{"formula": "6-cation-layer rutile (P42/mnm) TiO₂(100) slab in vacuum", "case": "3 adsorbed HF per face in a 2×2 cell (54 Å²)", "xc": "LDA on r2SCAN+rVV10 geometries", "remark": "not checked against measurements; these methods wrongly put other TiO2 phases below rutile", "energy relative to the bulk rutile (P42/mnm) phase and free HF at 0 K [meV per cation]": -106.7}